{"formula": "Cs2Rb2OBr2", "sg": "#139", "case": "neutral Br monovacancy (V_{Br}), 35 atoms per supercell, pure elements as reference", "xc": "GGA-PBEsol", "formation energy [eV]": 4.0}
{"formula": "La2Pd6BSn", "sg": "#12", "case": "neutral Pd monovacancy (V_{Pd}), 30 atoms per supercell, pure elements as reference", "xc": "PET-OMAD-S (machine-learned potential)", "formation energy [eV]": 1.3}
{"formula": "potassium copper hydride KCuH2", "sg": "#122", "case": "neutral H monovacancy (V_{H}), 32 atoms per supercell, pure elements as reference", "xc": "SevenNet-l3i5 (machine-learned potential)", "formation energy [eV]": 0.5}
{"formula": "intermetallic Mg14AgIn", "sg": "#123", "case": "neutral Mg monovacancy (V_{Mg}) (site 4 of 5), 32 atoms per supercell, pure elements as reference", "xc": "PET-OMat-S (machine-learned potential)", "formation energy [eV]": 0.8}
{"formula": "strontium zirconium nitride SrZrN2", "sg": "#166", "case": "neutral Sr monovacancy (V_{Sr}), 52 atoms per supercell, pure elements as reference", "xc": "r2SCAN meta-GGA", "remark": "doubtful", "formation energy [eV]": 4.3}
{"formula": "manganese cobalt silicide MnCo2Si", "sg": "#123", "case": "neutral Si monovacancy (V_{Si}), 32 atoms per supercell, pure elements as reference", "xc": "PET-OMat-S (machine-learned potential)", "formation energy [eV]": 3.0}
{"formula": "Cd5ZnS5Te", "sg": "#156", "case": "neutral interstitial Zn (Zn_{i}), 36 atoms per supercell, pure elements as reference", "xc": "MACE-MPA-0 (machine-learned potential)", "formation energy [eV]": 1.0}
{"formula": "Au6Cu", "sg": "P4/mmm", "case": "neutral Au vacancy (10-fold site), 28-atom cell, Cu-rich", "xc": "PET-OMat-S (machine-learned potential)", "formation energy [eV]": 0.8}
{"formula": "Hg3ZnS2Se2", "sg": "Pmm2", "case": "neutral Se vacancy, 32-atom cell, from the pure elements", "xc": "HSE06 hybrid DFT", "remark": "doubtful: it includes the strain energy of another functional's geometry", "formation energy [eV]": 1.6}
{"formula": "Ge5Si5C2", "sg": "P3m1", "case": "neutral Si vacancy (next to 4 Si), 36-atom cell, from the pure elements", "xc": "MS-B86bl", "remark": "doubtful: it includes the strain energy of another functional's geometry", "formation energy [eV]": 2.7}
{"formula": "Ge2Si", "sg": "Cm", "case": "neutral Ge-on-Si antisite (site 1 of 4), 72-atom cell, Ge-rich", "xc": "GGA-PBEsol", "formation energy [eV]": 0.1}
{"formula": "Ga3AlNAs3", "sg": "#25", "case": "neutral As monovacancy (V_{As}) (site 2 of 3), 32 atoms per supercell, pure elements as reference", "xc": "SevenNet-0+D3(BJ) (machine-learned potential)", "formation energy [eV]": 1.8}
{"formula": "Zr4Co7Ge3Si3", "sg": "#160", "case": "neutral Si antisite on the Co site (Si_{Co}) (6-fold site), 34 atoms per supercell, pure elements as reference", "xc": "r2SCAN meta-GGA", "formation energy [eV]": 2.9}
{"formula": "hafnium titanium telluride HfTi4Te10", "sg": "#164", "case": "neutral Ti antisite on the Te site (Ti_{Te}) (site 4 of 5), 45 atoms per supercell, pure elements as reference", "xc": "rVV10", "formation energy [eV]": 3.3}
{"formula": "In2Ga2P3Sb", "sg": "#1", "case": "neutral P monovacancy (V_{P}) (next to 2 Ga and 2 In), 32 atoms per supercell, pure elements as reference", "xc": "PET-OMat-S (machine-learned potential)", "formation energy [eV]": 1.8}
{"formula": "In3Al2Sb5", "sg": "I-4m2", "case": "neutral Sb vacancy (next to 2 Al and 2 In), 30-atom cell, from the pure elements", "xc": "GGA-PBEsol", "formation energy [eV]": 2.6}